{"formula": "K2NiF4-type Ca2SiO4", "sg": "I4/mmm", "case": "+4.5% shear strain between [001] and [100]", "xc": "r2SCAN meta-GGA", "remark": "without LO-TO splitting", "highest phonon wavenumber at q = 0 (without LO–TO splitting) [cm^-1]": 742}
{"formula": "AgAlSn", "sg": "F-43m", "xc": "r²SCAN+rVV10", "cell volume per atom [Å³/atom]": 21.6}